{"formula": "Nb2MoSi6", "sg": "C222, no. 21", "xc": "r²SCAN", "density of states within about 0.2 eV of the Fermi energy [states/eV per atom]": 0.293}
{"formula": "rock-salt ScSb", "case": "uniaxial strain ∥ [001]: +2%, transverse dimensions constant", "xc": "GGA-PBE", "density of states within about 0.2 eV of the Fermi energy [states/eV per atom]": 0.181, "mean Fermi speed [10⁵ m/s]": 6.868}